Simulation summary

Q: What does PET-OMat-S (machine-learned potential) give for Mn$_8$Ge (I4/mmm, tetragonal) (remark: without LO-TO splitting)?
A: The highest zone-center phonon frequency is 285 cm-1.